{"compound": "Sc4NiCu2Ga", "space_group": "R-3m", "system": "(11-20) surface, 4.5 Å film", "method": "HSE06", "remark": "doubtful: it includes the strain energy of another functional's geometry", "surface energy per unit area [J/m^2]": 1.33}
{"compound": "Ba2 Ga2 Sr1 Zn2", "space_group": "R-3m", "method": "PBEsol", "elastic constant C33 [GPa]": 17.48, "elastic constant C44 [GPa]": 4.44, "Hill-averaged Poisson ratio": 0.284, "longitudinal wave speed cL in a polycrystal [km s⁻¹]": 2.531, "speed of sound (shear waves, polycrystal) [km s⁻¹]": 1.389, "θD^el [K]": 145.1}
{"compound": "In3GaSe4", "space_group": "Cm", "system": "Hg substituting for In (site 3 of 3), 1 in 12", "method": "r2SCAN+D3(BJ)", "lattice constant a [Å]": 7.971, "unit-cell edge length b [Å]": 32.95, "c [Å]": 3.968, "⟨d⟩ from the doped site to its 4 NNs [Å]": 2.673, "atomic volume change ΔΩ/Ω0 [%]": -0.573}
{"compound": "Tc1 V1", "space_group": "Pm-3m", "method": "MACE-MPA-0 (machine-learned potential)", "E_f [eV/atom]": -0.36}
{"compound": "In2 N2 Sr1", "space_group": "P63/mmc", "system": "neutral Sr vacancy, 40-site supercell", "method": "r2SCAN+D3(BJ)", "remark": "doubtful: the moment doesn't fit the electron count, so bands are partly filled on this k-mesh", "net spin magnetisation per cell [μB]": 1.125, "largest on-site spin moment [μB]": 0.090}
{"compound": "Cu1 P2 U1", "space_group": "I4/mmm", "system": "As on the P site (4-fold site), with 25% arsenic", "method": "optB88-vdW", "electronic DOS in a window of about ±0.4 eV centered on the Fermi energy [states/eV per atom]": 1.403, "spin polarization ratio near the Fermi energy [%]": 69.36, "net spin magnetisation per cell [μB]": 3.724, "largest on-site spin moment [μB]": 1.819}
{"compound": "C3 Ge1 Si1", "space_group": "Cm", "method": "vdW-DF3-opt1", "calculated bandgap [eV]": 0.36}
{"compound": "C2 N3 Zr5(110) surface", "space_group": "I4/mmm", "system": "thickness t = 4.6 Å", "method": "SOGGA", "work function φ [eV]": 2.47}
{"compound": "Co1 La2 Si1(11-20) surface", "space_group": "R3m", "system": "thickness t = 6.1 Å", "method": "r2SCAN", "surface energy per unit area [J/m^2]": 1.00}
{"compound": "Hg1 S2 Se1 Zn2", "space_group": "P3m1", "system": "neutral antisite Zn on the Hg sublattice (next to 1 S and 3 Se), pure-element reservoirs, 36-atom supercell", "method": "LDA", "remark": "doubtful: it includes the strain energy of another functional's geometry", "formation energy E_f [eV]": -1.08}
{"compound": "post-perovskite calcium iridate", "system": "Fe on the Ir site, 1 out of 6", "method": "r2SCAN", "electronic DOS in a window of about ±0.4 eV centered on the Fermi energy [states/eV per atom]": 0.318, "spin polarization ratio near the Fermi energy [%]": 15.82, "net spin magnetisation per cell [μB]": 2.489, "largest on-site spin moment [μB]": 3.877}
{"compound": "lithium niobate-type zinc metagermanate", "system": "B on the Ge site, 1 out of 8", "method": "r2SCAN", "net spin magnetisation per cell [μB]": 1, "largest on-site spin moment [μB]": 0.137}
{"compound": "Cd1 Hg4 S2 Se3(010) surface", "space_group": "Imm2", "system": "thickness t = 8.5 Å", "method": "r2SCAN+D3(BJ)", "electron affinity χ [eV]": 4.72}
{"compound": "stannite-type Cu2ZnGeTe4", "system": "Ta on the Zn site, 1 out of 4", "method": "WC", "calculated energy gap between occupied and unoccupied states [eV]": 0.000}
{"compound": "Hf2Ti2C3N", "space_group": "R-3m", "method": "r2SCAN", "lattice constant a [Å]": 3.163, "c [Å]": 30.91}
{"compound": "Pd1 Pt5 S6 Te6", "space_group": "Cm", "method": "BEEF-vdW", "electronic DOS in a window of about ±0.4 eV centered on the Fermi energy [states/eV per atom]": 0.266}
{"compound": "Pt2Te", "space_group": "P63/mmc", "system": "(0001) surface, 13.0 Å film", "method": "PBEsol", "work function φ [eV]": 5.06}
{"compound": "Mg3WN3", "space_group": "Cmcm", "system": "(001) surface, 8.9 Å film", "method": "PBEsol", "electronic DOS in a window of about ±0.2 eV centered on the Fermi energy [states/eV per atom]": 0.267}
{"compound": "Au4 Ni1 Y5", "space_group": "P4/mmm", "method": "PBEsol", "E_f [eV/atom]": -0.75}
{"compound": "Al1 Ge1 Sc1(100) surface", "space_group": "Cmcm", "system": "thickness t = 7.9 Å", "method": "r2SCAN", "surface energy per unit area [J/m^2]": 1.31}
{"compound": "Y3Pd2In3", "space_group": "P31m", "system": "neutral Y vacancy, 24-atom cell", "method": "r2SCAN", "electronic DOS in a window of about ±0.4 eV centered on the Fermi energy [states/eV per atom]": 0.572}
{"compound": "Au1 Sb1 Sr2", "space_group": "P4/mmm", "system": "neutral interstitial Au, pure-element reservoirs, 32-atom supercell", "method": "AM05", "remark": "doubtful: it includes the strain energy of another functional's geometry", "formation energy E_f [eV]": 0.20}
{"compound": "As2 Ca1 Cu2", "space_group": "Cmme", "method": "LDA", "electronic DOS in a window of about ±0.4 eV centered on the Fermi energy [states/eV per atom]": 0.292}
{"compound": "Sn2 Ta1 Ti3(10-10) surface", "space_group": "P-3m1", "system": "thickness t = 12.1 Å", "method": "vdW-DF-C09", "remark": "doubtful: it includes the strain energy of another functional's geometry", "surface energy per unit area [J/m^2]": 2.09}